Simulation summary

The (010) surface of double perovskite La₂NiTiO₆ (11.1 Å thick film) was studied in DFT-HSE06, where its calculated band gap equals 4.00 eV.